Simulation summary

AuCoCl3 (Cmc21)
functional: PET-OMat-S+D3(BJ) (machine-learned potential)
lowest optical phonon at the zone centre (negative if imaginary): -105.4 cm⁻¹

MgCu8 (I4/mmm)
functional: PET-OMAD-S (machine-learned potential)
lowest optical phonon at the zone centre (negative if imaginary): 124.5 cm⁻¹